Simulation summary

Q: What does r2SCAN give for palladium at the Σ5 (310)[001] symmetric tilt grain boundary in bcc molybdenum (solute in its most stable interstitial site, area per solute 0.78 nm²) (remark: this method missed its lab check)?
A: The segregation energy relative to a substitutional site in bulk Mo (negative = favorable segregation) is 0.89 eV.